DFT results

formula, symmetry, case, functional, remark, result
Ti2Pt, -, "(100) thin film, about 8 Å thick, with Ag for the outermost Pt", HSE, -, density of electronic states g(E) within roughly 0.2 eV on either side of the Fermi level 0.762 states/eV per atom
orthorhombic BeCdSe2(100), Pna2_1, 16.8 Å film, r²SCAN, -, calculated E_gap 2.43 eV
tetragonal ordered Sr2PtCd3Al3.5Ga0.5, I-42m, -, GGA-PBEsol, -, calculated E_gap 0.00 eV
Fe4Ni5, -, "(100) thin film, about 11 Å thick ({110} on the underlying cubic axes)", HISS, -, net spin moment 1.85 μB per atom
RhPt3Sb8, R-3, -, OFR2, doubtful: it includes the strain energy of another functional's geometry, enthalpy of formation -0.49 eV atom⁻¹
orthorhombic Ti3VN4, Cmmm, -, GGA-PBEsol, -, density of electronic states g(E) within roughly 0.4 eV on either side of the Fermi level 0.480 states/eV per atom
trigonal NbW3S5Te3, P3m1, -, DFT-LDA, -, density of electronic states g(E) within roughly 0.4 eV on either side of the Fermi level 0.281 states/eV per atom
rhombohedral NaTmS2, R-3m, -, PBEsol+SOC, -, density of electronic states g(E) within roughly 0.2 eV on either side of the Fermi level 1.921 states/eV per atom; maximum atom-resolved spin moment 1.488 Bohr magnetons; largest single-atom μ_orb (magnitude) 2.560 Bohr magnetons